one-shot HSE06 on r2SCAN+rVV10 orbitals and geometries gives a freestanding (111)-oriented ZrO2 thin film 5 cation layers thick, cut from the ferroelectric orthorhombic Pca2_1 phase (46 Å² surface cell with 4 O chemisorbed on each side in a peroxide configuration, polar along [001]) (remark: not checked against measurements; the k-mesh can miss a band edge) an ionization potential (IP) on the positive-polarization side of 7.29 eV, an ionization potential of the negatively polarized surface of 8.51 eV, an E_ea (positively polarised face) of 3.58 eV, a χ (P⁻ surface) of 4.80 eV and a calculated band gap (counting any surface states) of 3.70 eV.
HSE06 on r2SCAN+rVV10 geometries gives an isolated slab with 6 metal-atom layers built from bulk P21/c Hf0.5Zr0.5O2 in the (010) orientation (alternating Hf and Zr planes, 1 HCl adsorbed per 27 Å² cell on each surface) (remark: not checked against measurements; sensitive to the arrangement of H; the k-mesh can miss a band edge) an ionisation potential referenced to the higher of the two faces' vacuum levels of 8.65 eV, an IE (lower-E_vac face) of 8.61 eV, a depth of the conduction band minimum below the higher of the two surface vacuum levels of 3.62 eV, an E_vac − E_CBM on the side where the vacuum level is lower of 3.57 eV and a calculated band gap (counting any surface states) of 5.04 eV.
one-shot HSE06 on r2SCAN+rVV10 orbitals and geometries predicts that a free-standing (101) film of 8 cation layers cut from polar orthorhombic (Pca21) HfO2 (polar axis c, with 1 × (NH2⁻ added on the positive face and H⁺ added on the negative face) per 36 Å² cell) (remark: not checked against measurements; sensitive to the arrangement of H; the k-mesh can miss a band edge) has an ionization potential (IP) on the positive-polarization side of 6.95 eV, an ionization potential of the negatively polarized surface of 6.59 eV, an E_ea (positively polarised face) of 1.74 eV, a χ (P⁻ surface) of 1.38 eV and a calculated band gap (counting any surface states) of 5.21 eV.